First-principles data

| crystal | symmetry | system | functional | workfunction [eV] |
|---|---|---|---|---|
| Fe8Co2Cu | C2/m | (010) surface | r²SCAN | 3.83 |
| palladium gold germanide Pd₆Au₅Ge | Immm, No. 71 | (010) facet | r²SCAN | 4.67 |
| titanium antimonide Ti₅Sb | C2/m, No. 12 | (110) facet | r²SCAN | 3.55 |
| tantalum oxide Ta₃O₈ | Pmma, No. 51 | (201) facet | r²SCAN | 7.37 |
| Sc₄CoNi₂ intermetallic | I4/mmm, No. 139 | (001) facet | r²SCAN | 3.43 |
| Ir₄CuGa₃ intermetallic | I4/mmm, No. 139 | (114) facet | r²SCAN | 5.07 |
| niobium nickel germanide NbNiGe | Pnma, No. 62 | (013) facet, ISPIN = 1 | r²SCAN | 4.39 |
| LaPdAu intermetallic | Cmcm, No. 63 | (131) facet | r²SCAN | 3.24 |
| iridium germanide Ir₂Ge₃ | R3̄c, No. 167 | (112̄3) facet | r²SCAN | 4.66 |
| Mn4Fe2Ga3 | P-3m1 | (11-20) surface | r²SCAN | 4.47 |
| Fe3Rh | P4/mmm | (201) surface | r²SCAN | 4.02 |
| MnSn intermetallic | P4/nmm, No. 129 | (001) facet | r²SCAN | 4.80 |
| IrCu3 | Pnma | (011) surface | r²SCAN | 4.57 |
| C15 Ru₂Th(311) surface | - | - | r²SCAN | 3.45 |
| MnCo₈ intermetallic | I4/mmm, No. 139 | (211) facet | r²SCAN | 4.44 |
| Mg₂Ni₇ intermetallic | C2/m, No. 12 | (201̄) facet | r²SCAN | 4.20 |
| LaAu₃In₄ intermetallic | P4/mmm, No. 123 | (112) facet | r²SCAN | 4.09 |
| zirconium molybdenum nitride ZrMoN₂ | Pnma, No. 62 | (012) facet | r²SCAN | 3.84 |
| TbPt₃Zn₂ intermetallic | P6₃/mmc, No. 194 | (0001) facet | r²SCAN | 4.74 |
| Ti6IrGa | Pm-3 | (100) surface | r²SCAN | 3.79 |
| titanium aluminum antimonide Ti₅AlSb₂ | I4/mcm, No. 140 | (101) facet | r²SCAN | 3.86 |
| zirconium zinc oxide Zr₆ZnO | P1̄, No. 2 | (11̄2) facet | r²SCAN | 3.59 |
| scandium zirconium nitride ScZr₂N₃ | P3̄m1, No. 164 | (101̄2) facet | r²SCAN | 2.02 |
| CaCo2GeN | Cmcm | (110) surface | r²SCAN | 2.76 |
| Fe2Co2Al | R-3m | (0001) surface | r²SCAN | 4.14 |
| Y₁₂Ni₆Pb intermetallic | Im3̄, No. 204 | (211) facet | r²SCAN | 3.05 |
| zirconium telluride Zr₃Te₂ | I4/mmm, No. 139 | (001) facet | r²SCAN | 4.17 |
| Hf₆CoGa₂ intermetallic | P6̄2m, No. 189 | (101̄0) facet | r²SCAN | 4.06 |
| La2RuN3 | Immm | (001) surface | r²SCAN | 2.48 |
| V6GeP | Pm-3 | (201) surface | r²SCAN | 4.40 |
| dysprosium lead nitride Dy₅Pb₃N | P6₃/mcm, No. 193 | (0001) facet | r2SCAN+rVV10 | 3.06 |
| DyZnGa intermetallic | P6₃/mmc, No. 194 | (101̄2) facet | r²SCAN | 3.53 |